DFT results

RPBE run on single Cu adatom on the W(110) surface whose outermost layer is one-quarter Ti (remark: the same calculation in r2SCAN+rVV10 missed its lab check on metal adatoms; the added element's arrangement is assumed) finished: E_ads (vs. isolated atom, negative = bound) = -3.166 eV
RPBE run on single Mo adatom on the Mo_0.75Ti_0.25 surface alloy on Mo(110) (alloyed in the top layer only) (remark: the same calculation in r2SCAN+rVV10 missed its lab check on metal adatoms; the added element's arrangement is assumed) finished: E_ads (vs. isolated atom, negative = bound) = -4.684 eV
RPBE run on single Ru adatom on the Cu(111) surface whose outermost layer is one-quarter Si (remark: the same calculation in r2SCAN+rVV10 missed its lab check on metal adatoms; a lower site may have been missed; functionals disagree on its spin; the added element's arrangement is assumed) finished: E_ads (vs. isolated atom, negative = bound) = -3.832 eV
r2SCAN+rVV10 run on a single Ge adatom on Ru(0001) (remark: not checked against measurements) finished: E_ads (vs. isolated atom, negative = bound) = -5.231 eV